{"formula": "YAG (yttrium aluminum garnet)", "sg": "Ia-3d", "case": "Mo in an interstitial position (Moᵢ)", "xc": "r2SCAN", "distance from the Mo atom to its nearest neighbour, O (charge 0) [Å]": 2.16}